DFT results

| crystal | space group | case | theory | net spin moment [μ_B/atom] |
|---|---|---|---|---|
| NiC2N2S2 | P-1 | - | MS1 | 0.00 |
| half-Heusler MnCoTe | - | -3% uniaxial strain along [111] | HSE06 hybrid DFT | 1.34 |